Calculated properties

Formula, Symmetry, Functional, Bulk resistivity at room temperature [μΩ-cm]
trigonal Pt₂Be₂Si, No. 156, r²SCAN, 16
NaCu2P2, I4/mmm, r²SCAN, 11
tetragonal Nb₂N₃, No. 115, PBEsol, 46
hexagonal CsBaAu₄, No. 191, r²SCAN, 22
hexagonal LuNbB₄, No. 191, r²SCAN, 9
hexagonal ThAuSi, No. 187, PBEsol, 92
tetragonal BaIn₄, No. 139, PBEsol, 27
orthorhombic BaIn₂, No. 74, r²SCAN, 45
hexagonal Th₃IrGa₂Al₃, No. 189, r²SCAN, 46
cubic LiIrAl₂, No. 225, PBEsol, 10
tetragonal Ti₂W₃Ni, No. 123, PBEsol, 19
cubic ScTaTcIr, No. 216, r²SCAN, 8
tetragonal Pd₅SiBi, No. 123, PBEsol, 22
hexagonal TiCuSn, No. 186, PBEsol, 45
hexagonal Th₃Si₅H, No. 189, r²SCAN, 92
hexagonal Li₇B₂, No. 187, r²SCAN, 13